DFT results

At the HSE06-D3(BJ) on r2SCAN+rVV10 geometries level, a bilayer of boron phosphide on WSSe (S-W-Se from the bottom) sliding from AbA Bc to AbA Ca stacking (stacking listed bottom to top, anions in uppercase, layers strained to a common in-plane lattice constant) (remark: not checked against measurements; only one of the two stackings is stable, so it can't switch) shows a change in the electrostatic potential step (vacuum above minus below) of -2.0 mV and a switchable 2D polarization (half the magnitude of the change in the vertical dipole per area) of 0.009 pC/m.
According to DFT (r2SCAN), Fe on Ge's site in rutile GeO2 (space group P42/mnm) (in its lowest form at each charge) (remark: the supercell may bias an open shell's anisotropy; not checked against measurements) has a slope of the formation energy with tensile biaxial strain in the (001) plane (charge -1, Fermi level at the valence band top) of -84 meV/% and a slope of the formation energy with tensile strain under uniaxial stress along [100] (charge -1, Fermi level at the valence band top) of -22 meV/%.
At the HSE06 on r2SCAN+rVV10 geometries level, polar orthorhombic (Pca21) HfO2 with Sr on 3.12% of the cation sites and Nb on 6.25% of the cation sites (stress-free, one quasi-random Hf29Nb2SrO64 cell) (remark: not checked against measurements) shows a calculated band gap (counting any defect levels) of 4.56 eV.
At the DFT (r2SCAN) level, cubic Mo3Al (space group Pm-3n, no. 223) (Cr3Si structure, under uniaxial tensile stress along [111]) shows a strain energy (at 15% tensile strain) of 235.1 meV/atom, a strain energy (at 17.5% tensile strain) of 303.6 meV/atom, a strain energy (at 20% tensile strain) of 375.2 meV/atom, a strain energy (at 22.5% tensile strain) of 447.5 meV/atom and a strain energy (at 25% tensile strain) of 518.0 meV/atom.
According to rev-vdW-DF2, Al(Me-amd)I2 adsorbed on Al/Cu-terminated θ-CuAl2(101) (Me-amd: N,N'-dimethylacetamidinate) (remark: this method missed its lab check) has an adsorption energy (negative if bound) of -1.74 eV and a formation energy (against Al(s), CH4(g), NH3(g), HI(g) and H2(g)) of -0.55 eV.
At the DFT-PBEsol level, isolated Ta(ads) at step B (triangular microfacet) of Hf(0001) (remark: the adatom is metastable, as it's lower once it enters or rearranges the surface) shows a distance to the nearest Hf atom (at the step's foot) of 2.68 Å and a magnitude of its Hirshfeld spin moment (at the step's foot) of 0.00 μB.
According to DFT (r2SCAN), Na on the Ga site in wurtzite GaN (charge +1, C3v symmetry, atom: the defect's Na, with 4 N as neighbours) (remark: the ground state's spin is unsure) has an on-site force constant (stiffest axis, with all other atoms held) of 6.70 eV/Å², an on-site force constant (middle axis, with all other atoms held) of 6.54 eV/Å² and an on-site force constant (softest axis, with all other atoms held) of 5.40 eV/Å².
According to HSE06 ΔSCF on r2SCAN geometries, the O atom (of those within 4 Å) whose 1s level changes most at an O vacancy holding one H (charge -1; with two electrons trapped on metals) in amorphous InGaZnO_x (In/Ga/Zn molar ratio 2/1/2) (remark: not checked against measurements; a learned potential made the glass; without the cell's charged background, about 0.2 eV higher per unit of positive charge; most sites may ionize in a larger cell; some sites aren't minima in HSE06; some sites include a lasting rearrangement of the glass; most sites are probably less stable than at charge +1) has a core-level O 1s binding-energy shift (relative to its element's mean in the defect-free film, mean over the 3 sites where it's bonded to 1 In and 3 Zn) of -0.57 eV.
According to LAK on r2SCAN geometries, an O atom (bonded to 3 In and 1 Zn; 3.15 Å from the defect) at an O vacancy holding one H (charge +1; as H on metal; the missing O was bonded to 2 In and 2 Ga; nearest metals In at 2.1 Å, Ga at 2.2 Å, Ga at 2.4 Å, In at 2.5 Å and Zn at 2.9 Å) in amorphous InGaZnO_x (In/Ga/Zn molar ratio 2/3/1) (remark: such values missed their lab check; a learned potential made the glass) has a quadrupole coupling C_Q of ¹⁷O of -2.60 MHz.
According to TASK, a Ge dangling bond (backed by two Si and one Ge) with N in place of the Ge near the interface of SiO2 on relaxed Si0.25Ge0.75(001) (within Si0.25Ge0.75, 1.4 Å from interface no. 1) (remark: one site in one model; one charge is only metastable; the same calculation in HSE06 missed its lab check) has a transition level above valence band of Si0.25Ge0.75 (+2/+1) of -0.64 eV, a transition level above valence band of Si0.25Ge0.75 (+2/0) of -1.23 eV, a transition level above valence band of Si0.25Ge0.75 (+1/0) of -1.82 eV, a transition level above valence band of Si0.25Ge0.75 (0/-2) of 0.86 eV and a transition level above valence band of Si0.25Ge0.75 (-1/-2) of 0.91 eV.
At the rev-vdW-DF2 level, an ordered monolayer of the carboxylic acid C13H23F3O2 (R-COOH → RCOO* + H*, R = 12,12,12-trifluorododecyl, H* on a surface anion) on bare ZnO(10-10) in the wurtzite structure (remark: not checked against measurements; a small difference, which magnifies errors) shows a reaction energy per added molecule (on going from 2.39 to 2.98 per nm², negative if favourable) of -3.5 eV and a reaction energy per added molecule (on going from 2.98 to 3.98 per nm², negative if favourable) of -2.2 eV.
According to r2SCAN on r2SCAN+rVV10 geometries, the reaction Al-O + H2 → Al-H + H-O of one molecule with one Al-O bond in amorphous-phase Zr2Al2O7 (single typical site, bond length 1.73 Å, target Al coordination: 4 O, leaving O coordination: 2 Al and 1 Zr, angles to the bond at O: 117°, 130°) (remark: barely checked against measurements; a learned potential made the glass; other bonds change too; probably about 0.2 eV too low, to judge by coupled cluster on molecules; the search is unsure in glasses with a metal; the attacked bond doesn't fully break) has a transition-state energy (relative to the free gas and the empty glass) of 2.38 eV.
At the ωB97M-V/SMD//B3LYP-D4 level, the second intermediate in the aqueous oxidation of the Si-H bond of SiH(SiH3)(OH)-H (a cluster model of silicon) by peracetic acid (3 further explicit waters, etchant at 1 mol/L, multistep oxidation; at this point: adduct) shows a Si-H Wiberg bond order (bond to the leaving group) of 0.92, an intrinsic atomic orbital charge on the central Si of 0.80 e and an intrinsic atomic orbital charge on the leaving H of -0.16 e.
According to TASK, B on C's site near the interface of SiO2 on the polar faces of 4H-SiC (6.4 Å into the 4H-SiC from interface 1, the Si face, (0001), of 4H-SiC against SiO2) (remark: one site in one model; one charge is only metastable; the same calculation in HSE06 missed its lab check) has a transition level above valence band of 4H-SiC (+1/0) of -0.13 eV.
At the r2SCAN+rVV10 level, one Br atom on free-standing graphene with a single C vacancy whose 3 rim atoms are replaced by N (remark: barely checked against measurements) shows a binding energy (at its deepest site, against the free atom, positive if bound) of 1.00 eV, an energy relative to ½ Br2 (at its deepest site) of 0.16 eV and an energy relative to an adatom on the pristine sheet (at its deepest site) of -0.26 eV.
At the PBE0-D3(BJ)//ωB97X-D3(BJ) level, the gas-phase dissociation VCp(OH) → VCp + OH (remark: not checked against measurements) shows a bond dissociation energy at 0 K of 5.29 eV.